DFT results

* 2D heterostructure PtSeTe/WSe2: HSE06 with r²SCAN's spin-orbit shift calculated energy gap of WSe2 1.72 eV, calculated energy gap of PtSeTe 1.13 eV
* 2D heterostructure MoSeS/W0.25Mo0.75S2: HSE06 with r²SCAN's spin-orbit shift calculated energy gap of W0.25Mo0.75S2 2.06 eV, calculated energy gap of MoSeS 1.94 eV
* 2D heterostructure MgAl2S4/PtTe2: HSE06 with r²SCAN's spin-orbit shift calculated energy gap of PtTe2 0.646 eV, calculated energy gap of MgAl2S4 3.02 eV
* 2D heterostructure LaOCl/WSSe: HSE06 with r²SCAN's spin-orbit shift calculated energy gap of WSSe 1.90 eV, calculated energy gap of LaOCl 5.90 eV
* 2D heterostructure WTe2/PtTeSe: HSE06 with r²SCAN's spin-orbit shift calculated energy gap of PtTeSe 1.13 eV, calculated energy gap of WTe2 1.14 eV
* 2D heterostructure Ca(OH)2/GeS: HSE06 with r²SCAN's spin-orbit shift calculated energy gap of GeS 2.38 eV, calculated energy gap of Ca(OH)2 5.13 eV
* SnS2 on GaS: HSE06 with r²SCAN's spin-orbit shift calculated energy gap of GaS 3.30 eV, calculated energy gap of SnS2 2.46 eV
* CaFI on MoS2: HSE06 with r²SCAN's spin-orbit shift calculated energy gap of MoS2 2.07 eV, calculated energy gap of CaFI 5.25 eV
* 2D heterostructure WSTe/PtS2: HSE06 with r²SCAN's spin-orbit shift (remark: unreliable, as it has next to no gap) calculated energy gap of PtS2 2.62 eV, calculated energy gap of WSTe 1.65 eV
* 2D heterostructure WSe2/CdI2: HSE06 with r²SCAN's spin-orbit shift calculated energy gap of CdI2 3.12 eV, calculated energy gap of WSe2 1.72 eV
* 2D heterostructure PtSSe/W0.75Mo0.25Te2: HSE06 with r²SCAN's spin-orbit shift calculated energy gap of W0.75Mo0.25Te2 1.22 eV, calculated energy gap of PtSSe 2.11 eV
* 2D heterostructure Ca(OH)2/HfS2: HSE06 with r²SCAN's spin-orbit shift calculated energy gap of HfS2 2.01 eV, calculated energy gap of Ca(OH)2 5.13 eV
* LaOBr on phosphorene: HSE06 with r²SCAN's spin-orbit shift calculated energy gap of phosphorene 1.55 eV, calculated energy gap of LaOBr 5.54 eV
* 2D heterostructure ZrSeS/PtSeS: HSE06 with r²SCAN's spin-orbit shift calculated energy gap of PtSeS 2.11 eV, calculated energy gap of ZrSeS 1.38 eV
* 2D heterostructure PtSe2/ZrNBr: HSE06 with r²SCAN's spin-orbit shift calculated energy gap of ZrNBr 2.58 eV, calculated energy gap of PtSe2 1.74 eV
* 2D heterostructure InOCl/SnS: HSE06 with r²SCAN's spin-orbit shift calculated energy gap of SnS 2.13 eV, calculated energy gap of InOCl 4.25 eV
* MgI2 on PdSe2: HSE06 with r²SCAN's spin-orbit shift calculated energy gap of PdSe2 2.25 eV, calculated energy gap of MgI2 4.25 eV
* 2D heterostructure Ca(OH)2/MoSTe: HSE06 with r²SCAN's spin-orbit shift calculated energy gap of MoSTe 1.49 eV, calculated energy gap of Ca(OH)2 5.13 eV
* 2D heterostructure LaOCl/SbI3: HSE06 with r²SCAN's spin-orbit shift calculated energy gap of SbI3 2.42 eV, calculated energy gap of LaOCl 5.90 eV
* 2D heterostructure MoTe2/WTeSe: HSE06 with r²SCAN's spin-orbit shift calculated energy gap of WTeSe 1.49 eV, calculated energy gap of MoTe2 1.37 eV
* 2D heterostructure In2Se3-tet/WS2: HSE06 with r²SCAN's spin-orbit shift calculated energy gap of WS2 2.04 eV, calculated energy gap of In2Se3-tet 1.50 eV
* 2D heterostructure SiH/GeS: HSE06 with r²SCAN's spin-orbit shift calculated energy gap of GeS 2.38 eV, calculated energy gap of SiH 2.91 eV
* 2D heterostructure PdSe2/PtS2: HSE06 with r²SCAN's spin-orbit shift calculated energy gap of PtS2 2.62 eV, calculated energy gap of PdSe2 2.25 eV
* MoTeS on GaSe: HSE06 with r²SCAN's spin-orbit shift calculated energy gap of GaSe 2.98 eV, calculated energy gap of MoTeS 1.49 eV